DFT results

orthorhombic Na2Ga2Ge (No. 63) | r2SCAN | volume: 23.4 Å³ per atom
monoclinic ordered IrBr0.5Cl2.5 (No. 8) | r2SCAN | density: 5.50 g/cm³ | energy above competing phases: 3 meV/atom | cohesive energy: 3.43 eV/atom